First-principles data

With r2SCAN meta-GGA, we obtain for I incorporated on the Se sublattice in Zn₅SSe₄ (I-4) (1 of 16 replaced) a lattice constant a of 8.956 Å, a unit-cell edge length c of 5.665 Å, an avg. dopant–NN distance (4 neighbors) of 2.809 Å and a volumetric strain based on volume per atom of 3.002 %.
With DFT (PBEsol), we obtain for a thin (010)-oriented layer of Rb₂AgNbS₄ (≈14-Å-thick layer) a lattice constant a of 5.836 Å, a unit-cell edge length b of 12.04 Å, an average nearest-neighbor distance of 2.565 Å and a thickness between the outermost atoms of 12.26 Å.
Calculations on WMoO₄ (P-6m2) (at a (0001) biaxial strain of +2%) with rev-vdW-DF2 yield a lattice constant a of 2.881 Å and a unit-cell edge length c of 9.927 Å.
Calculations on La₂InBi₅ (Cmmm) with r2SCAN meta-GGA yield a lattice constant a of 9.670 Å, a unit-cell edge length b of 9.961 Å and a unit-cell edge length c of 5.121 Å.
Calculations on Au incorporated on the Cr sublattice in L12 CrPt₃ (Pm-3m) (12.5% Au substitution) with DFT (PBEsol) yield a lattice constant a of 3.873 Å, an avg. dopant–NN distance (12 neighbors) of 2.798 Å and a volumetric strain based on volume per atom of 0.889 %.
With r2SCAN meta-GGA, we obtain for PdSnF₆ (P-31c) a lattice constant a of 5.093 Å and a unit-cell edge length c of 9.904 Å.
Calculations on Zn incorporated on the Tl sublattice (4-fold site) in Tl₄ZrS₄ (C2/m) (1 of 12 replaced) with r2SCAN+rVV10 yield a lattice constant a of 14.04 Å, a unit-cell edge length b of 3.832 Å, a unit-cell edge length c of 10.36 Å, an avg. dopant–NN distance (4 neighbors) of 2.478 Å and a volumetric strain based on volume per atom of -0.478 %.
Calculations on Mg incorporated on the Na sublattice (site 1 of 2) in Na₃TaS₄ (I-42m) (1 of 15 replaced) with r2SCAN meta-GGA yield a lattice constant a of 6.056 Å, a unit-cell edge length c of 12.03 Å, an avg. dopant–NN distance (4 neighbors) of 2.492 Å and a volumetric strain based on volume per atom of -1.862 %.